Computed values

[DFT (PBE)] Li2TaNbO6 (R-3): elastic constant C13 = 97.85 GPa, elastic constant C33 = 275.6 GPa, elastic constant C44 = 110.9 GPa, Poisson's ratio (Hill average) = 0.220, longitudinal speed of sound in a polycrystal = 6.841 km/s, transverse speed of sound in a polycrystal = 4.097 km/s
[DFT (PBE)] In3Ga2AlN6 (Cm): computed smallest direct gap = 0.546 eV